gas-phase ion-pair formation e⁻ + Co(MeCp)(CO) → Co(CO)⁺ + MeCp⁻ + e⁻ by ωB97M-V//ωB97X-D3(BJ) (remark: not checked against measurements) → 0 K thermochemical limit for the reaction 8.75 eV
gas-phase dissociative ionization e⁻ + SnCl(OEt) → Sn(OEt)⁺ + Cl + 2 e⁻ by r2SCAN-D4//ωB97X-D3(BJ) (remark: not checked against measurements) → 0 K thermochemical limit for the reaction 10.61 eV
electron attachment to an isolated SnH<sub>2</sub>(NH<sub>2</sub>)<sub>2</sub> molecule with dissociation into neutral SnH<sub>2</sub>(NH<sub>2</sub>) and the NH<sub>2</sub>⁻ anion by CCSD(T)//ωB97X-D3(BJ) (remark: not checked against measurements) → 0 K thermochemical limit for the reaction 2.46 eV
gas-phase dissociative electron attachment e⁻ + SnMe3(OH) → SnMe3 + OH⁻ by B2GP-PLYP-D3(BJ)//ωB97X-D3(BJ) (remark: not checked against measurements) → 0 K thermochemical limit for the reaction 2.33 eV
gas-phase dissociative ionization e⁻ + Mo(NtBu)Cl2 → MoCl2⁺ + NtBu + 2 e⁻ by PBE0-D3(BJ)//ωB97X-D3(BJ) (remark: not checked against measurements) → 0 K thermochemical limit for the reaction 13.42 eV
the gas-phase dissociative electron attachment e⁻ + Si(iPr)Cl3 → Si(iPr)Cl2 + Cl⁻ by ωB97M-V//ωB97X-D3(BJ) (remark: not checked against measurements) → 0 K thermochemical limit for the reaction 1.30 eV
dissociative attachment process e + SiH<sub>2</sub>(CF<sub>3</sub>) → H + SiH(CF<sub>3</sub>)⁻ in the gas phase by r2SCAN-D4//ωB97X-D3(BJ) (remark: not checked against measurements) → 0 K thermochemical limit for the reaction 1.09 eV
dissociative attachment process e + TaCl(OH) → Cl + Ta(OH)⁻ in the gas phase by PBE0-D3(BJ)//ωB97X-D3(BJ) (remark: not checked against measurements; a ground state's spin is unsure) → 0 K thermochemical limit for the reaction 4.74 eV
gas-phase dissociative ionization e⁻ + Co(MeCp)H → Co(MeCp)⁺ + H + 2 e⁻ by ωB97M-V//ωB97X-D3(BJ) (remark: not checked against measurements) → 0 K thermochemical limit for the reaction 9.57 eV
reaction CHF<sub>2</sub>CF<sub>2</sub>(g) + e⁻ → CHF<sub>2</sub>⁺(g) + CF<sub>2</sub>(g) + 2e⁻, parent molecule: 1,1,2,2-tetrafluoroethyl radical by CCSD(T)//ωB97X-D3(BJ) (remark: not checked against measurements) → 0 K thermochemical limit for the reaction 10.94 eV
dissociative (e,2e) reaction of gas-phase InClBr<sub>2</sub> leading to neutral InBr<sub>2</sub> and the Cl⁺ ion by r2SCAN-D4//ωB97X-D3(BJ) (remark: not checked against measurements) → 0 K thermochemical limit for the reaction 16.60 eV
the gas-phase dissociative ionization e⁻ + ZrF(OH) → ZrF⁺ + OH + 2 e⁻ by PBE0-D3(BJ)//ωB97X-D3(BJ) (remark: not checked against measurements; a ground state's spin is unsure) → 0 K thermochemical limit for the reaction 12.16 eV